DFT results

When cubic TiTaWCo [F-43m, No. 216] is calculated with HSE, the average DOS within approximately ±0.2 eV of the Fermi level is 0.293 states/eV per atom, the ⟨vF⟩ is 3.236 10⁵ m/s, the GH is 107.7 GPa, the modulus of elasticity (Hill average) is 277.8 GPa, the second-order elastic constant C11 is 411.6 GPa and the second-order elastic constant C12 is 124.4 GPa.
We ran GGA-PBEsol on tetragonal AuZrP2 [P4/nmm, No. 129] (at the lattice parameters of CuZrP2) and found that its average DOS within approximately ±0.2 eV of the Fermi level is 0.349 states/eV per atom.
When rhombohedral Rb3K2HgSb2 [R-3m, No. 166] is calculated with r2SCAN+SOC, the average DOS within approximately ±0.2 eV of the Fermi level is 0.542 states/eV per atom.
We ran MS-B86bl on Al5NAs2Sb2 [Cm] and found that its average DOS within approximately ±0.2 eV of the Fermi level is 0.069 states/eV per atom.
When tetragonal Ni2AuAl [P4/mmm, No. 123] is calculated with r²SCAN, the average DOS within approximately ±0.2 eV of the Fermi level is 0.499 states/eV per atom and the ⟨vF⟩ is 4.899 10⁵ m/s.
When cubic ScAgZn2 [Fm-3m, No. 225] is calculated with DFT-LDA, the average DOS within approximately ±0.2 eV of the Fermi level is 0.369 states/eV per atom, the ⟨vF⟩ is 5.915 10⁵ m/s, the GH is 47.55 GPa, the modulus of elasticity (Hill average) is 125.5 GPa, the second-order elastic constant C11 is 137.5 GPa and the second-order elastic constant C12 is 105.1 GPa.
We ran MS-B86bl on Zr3NO [R-3] (+3.38% shear strain between [1-100] and [0001]) and found that its average DOS within approximately ±0.2 eV of the Fermi level is 0.467 states/eV per atom.
When rhombohedral CaAu4In2Sn [R-3m, No. 166] is calculated with HSE, the average DOS within approximately ±0.2 eV of the Fermi level is 0.319 states/eV per atom.